[r2SCAN] AgScMnCl6 in P312, no. 149, cell parameters taken from KScMnCl6 (remark: without LO-TO splitting): highest Γ-point phonon frequency = 284 cm-1
[r2SCAN] BaSb2Al2O7 in R32, -1.2% uniaxial strain along [11-20]: unit-cell parameter c = 24.09 Å, theoretical density = 4.411 g/cm³, nearest-neighbor distance averaged over all atoms = 1.868 Å, shortest Al nearest-neighbour distance = 1.716 Å, largest Al–ligand distance in the first coordination shell = 1.767 Å, strain averaged over the two transverse directions = 0.387 %
[PBEsol] Li2AgAsS4 in I-42m, no. 121, (100)-plane biaxial strain: +4.5%, cell clamped out of plane (remark: without LO-TO splitting): highest Γ-point phonon frequency = 365 cm-1
[optB88-vdW] PdCo8 in I4/mmm, no. 139, biaxial ε∥ = +2%, (001) plane: N(E) within ~0.2 eV of EF = 1.178 states/eV per atom, spin polarization around the Fermi energy = -75.03 %, maximum local spin moment = 1.685 Bohr magnetons